Simulation summary

elementary step cyclo[CH(O)CHCHCHCH]* + O* -> cyclo[CCHCH(O)CHCH]* + OH* on the Ru(10-11) surface / RPBE//rev-vdW-DF2 (remark: not checked against measurements) / energy of reaction with all species adsorbed separately 0.55 eV
the reaction AlHBr2* → AlHBr* + Br* on Mo(110) / r²SCAN+rVV10//rev-vdW-DF2 (remark: this method puts whole depositions too far uphill; a bond is so stretched that an adsorbate may be little more than its pieces) / energy of reaction with all species adsorbed separately -0.66 eV
amorphous SiO2 surface with an OH density of 4.1 nm⁻², reaction O-H* + BuCHCH2 → O-(BuCHCH2·H)* (BuCHCH2 = 1-hexene), A = 1.45 nm² per cell / HSE06-D3(BJ)//r²SCAN+rVV10 (remark: not checked against measurements; one patch of a glass that a learned potential made; the slab has a lower form) / energy change from isolated reactants to adsorbed products, surface annealed -1.22 eV
the reaction CCHCHCHCCHCH2CO* → CCHCHCHCCCH2CO* + H* on Rh(211) / r²SCAN+rVV10//rev-vdW-DF2 (remark: not checked against measurements; the slab's lower magnetic state isn't used) / energy of reaction with all species adsorbed separately -0.23 eV
bare W(110), reaction [C5H7O2]* + MoCl5 → Cl* + [C5H7O2]MoCl4* at a full inhibitor layer of acetylacetone (enol) (bound by Hacac → C5H7O2* + ½ H2; 2.7 per nm²), 1.48 nm² cell / optB88-vdW//r²SCAN+rVV10 (remark: not checked against measurements; other bonds change too) / reaction energy to the adsorbed products, relative to the separated reactants -1.48 eV
dissociation of adsorbed Ir(CH3C(O)CC(CH3)O)(CO)2 into adsorbed Ir(CO)2 and adsorbed CH3C(O)CC(CH3)O on Ir(211) / r²SCAN+rVV10//rev-vdW-DF2 (remark: this method puts whole depositions too far uphill) / energy of reaction with all species adsorbed separately -0.65 eV
O-transfer step from adsorbed CH3C(O)CHO to the Cu(111) surface, CH3C(O)CHO* → CH3C(CH)O* + O* / optB88-vdW//rev-vdW-DF2 (remark: not checked against measurements) / energy of reaction with all species adsorbed separately 0.33 eV
elementary step SiF3CH3* + * → SiF2CH3* + F* on Mo3Si(110) with Si termination / optB88-vdW//rev-vdW-DF2 (remark: not checked against measurements) / energy of reaction with all species adsorbed separately -0.04 eV